formula  space group  case  functional  remark  DOS within ~0.4 eV of EF [states/eV per atom]
Ir₆Sc₂B  Fm3̄m, no. 225  Y-on-Sc substitution (YSc), 1 in every 8 substituted  DFT (r2SCAN)  doubtful  0.420
WTaN₂  Cmc2₁, no. 36  Bi-on-Ta substitution (BiTa), 1 in every 8 substituted  hybrid DFT (HSE06)  doubtful: the cell isn't fully relaxed  0.294
Al₅Ag₃  P3m1, no. 156  Zn-on-Al substitution (ZnAl) (site 6 of 10), 10% Zn doping  hybrid DFT (HSE06)  -  0.280
Sc₂Ba₃O₇  I4/mmm, no. 139  -  DFT-PBEsol  -  0.931